First-principles data

Compound  Case  Method  Remark  Shortest Br-Si distance (adsorbate Br, surface Si) [Å]  Shortest Br-Ta distance (adsorbate Br, surface Ta) [Å]
bromine adatom on Si-terminated TaSi2(10-12) bearing 7.9 preadsorbed bromine atoms per square nanometre  surface cell area 1.53 nm²  rev-vdW-DF2  the surface itself rearranges; the layer rearranges into a higher form than its reference, and a lower one may exist; an adsorbed state may be short-lived; the layer has a lower arrangement that the search missed; may include a further rebuilding of the surface  2.32  2.85